At the DFT (PBEsol) level, hexagonal C6Cr3Nb2Ta (P-6) shows an E_form of 0.10 eV per atom.
At the PBE+D3(BJ) level, 3R-S2Ta (R3m) shows an E_form of -1.17 eV per atom. As measured, S2Ta (phase not stated) has a formation enthalpy of -84.6 kcal/mol (298 K).
At the SevenNet-0 (machine-learned potential) level, rhombohedral AlInMgO4 (R3m) shows an E_form of -2.43 eV per atom.
At the DFT (PBEsol) level, orthorhombic CGePb2 (Pmn2_1) shows an E_form of 0.96 eV per atom.